{"formula": "InGaO3", "sg": "No. 8", "case": "neutral oxygen vacancy (site 2 of 6), relative to the pure elements, supercell of 30 atoms", "xc": "PBEsol", "defect formation enthalpy ΔHf [eV]": 2.60}
{"formula": "rutile CrO2", "case": "neutral oxygen vacancy, 24-atom supercell, Cr-rich conditions", "xc": "PBEsol", "defect formation enthalpy ΔHf [eV]": 0.38}